gaseous WClBr, name: bromochlorotungsten by binary-encounter-Bethe (BEB) theory on G0W0 levels//ωB97X-D3(BJ) (remark: not checked against measurements; a ground state's spin is unsure) → σ_ion (total, electron impact, 70 eV) 13.8 Å², σ_ion (total, electron impact, 100 eV) 13.0 Å², σ_ion (total, electron impact, 200 eV) 9.86 Å², σ_ion (total, electron impact, 500 eV) 5.60 Å², σ_ion (total, electron impact, 1000 eV) 3.35 Å²
gaseous BH(NMe2)2, name: bis(dimethylamino)borane by binary-encounter-Bethe (BEB) theory on G0W0 levels//ωB97X-D3(BJ) (remark: not checked against measurements) → σ_ion (total, electron impact, 70 eV) 19.4 Å², σ_ion (total, electron impact, 100 eV) 18.8 Å², σ_ion (total, electron impact, 200 eV) 14.9 Å², σ_ion (total, electron impact, 500 eV) 8.70 Å², σ_ion (total, electron impact, 1000 eV) 5.26 Å²
gaseous SbCl3(NMe3), name: trichloro(trimethylamine)antimony by binary-encounter-Bethe (BEB) theory on G0W0 levels//ωB97X-D3(BJ) (remark: not checked against measurements) → σ_ion (total, electron impact, 70 eV) 26.5 Å², σ_ion (total, electron impact, 100 eV) 25.3 Å², σ_ion (total, electron impact, 200 eV) 19.5 Å², σ_ion (total, electron impact, 500 eV) 11.1 Å², σ_ion (total, electron impact, 1000 eV) 6.68 Å²
gaseous SbHF, name: fluorohydridoantimony by binary-encounter-Bethe (BEB) theory on G0W0 levels//ωB97X-D3(BJ) (remark: not checked against measurements) → σ_ion (total, electron impact, 70 eV) 5.94 Å², σ_ion (total, electron impact, 100 eV) 5.73 Å², σ_ion (total, electron impact, 200 eV) 4.54 Å², σ_ion (total, electron impact, 500 eV) 2.68 Å², σ_ion (total, electron impact, 1000 eV) 1.63 Å²
gaseous SiH3(NiPr2), name: (diisopropylamino)silane (DIPAS) by binary-encounter-Bethe (BEB) theory on G0W0 levels//ωB97X-D3(BJ) (remark: not checked against measurements) → σ_ion (total, electron impact, 70 eV) 24.4 Å², σ_ion (total, electron impact, 100 eV) 23.5 Å², σ_ion (total, electron impact, 200 eV) 18.3 Å², σ_ion (total, electron impact, 500 eV) 10.6 Å², σ_ion (total, electron impact, 1000 eV) 6.39 Å²
gaseous SbH2(tBu), name: (tert-butyl)dihydridoantimony by binary-encounter-Bethe (BEB) theory on G0W0 levels//ωB97X-D3(BJ) (remark: not checked against measurements) → σ_ion (total, electron impact, 70 eV) 17.6 Å², σ_ion (total, electron impact, 100 eV) 16.6 Å², σ_ion (total, electron impact, 200 eV) 12.7 Å², σ_ion (total, electron impact, 500 eV) 7.20 Å², σ_ion (total, electron impact, 1000 eV) 4.30 Å²
gaseous HOI, name: hypoiodous acid by binary-encounter-Bethe (BEB) theory on G0W0 levels//ωB97X-D3(BJ) (remark: not checked against measurements) → σ_ion (total, electron impact, 70 eV) 7.12 Å², σ_ion (total, electron impact, 100 eV) 6.80 Å², σ_ion (total, electron impact, 200 eV) 5.27 Å², σ_ion (total, electron impact, 500 eV) 3.04 Å², σ_ion (total, electron impact, 1000 eV) 1.83 Å²
gaseous GaMe2(acac), name: (acetylacetonato)dimethylgallium by binary-encounter-Bethe (BEB) theory on G0W0 levels//ωB97X-D3(BJ) (remark: not checked against measurements) → σ_ion (total, electron impact, 70 eV) 25.0 Å², σ_ion (total, electron impact, 100 eV) 24.6 Å², σ_ion (total, electron impact, 200 eV) 20.1 Å², σ_ion (total, electron impact, 500 eV) 12.2 Å², σ_ion (total, electron impact, 1000 eV) 7.54 Å²
gaseous SiEtF2, name: ethyldifluorosilicon by binary-encounter-Bethe (BEB) theory on G0W0 levels//ωB97X-D3(BJ) (remark: not checked against measurements) → σ_ion (total, electron impact, 70 eV) 10.5 Å², σ_ion (total, electron impact, 100 eV) 10.6 Å², σ_ion (total, electron impact, 200 eV) 8.81 Å², σ_ion (total, electron impact, 500 eV) 5.39 Å², σ_ion (total, electron impact, 1000 eV) 3.32 Å²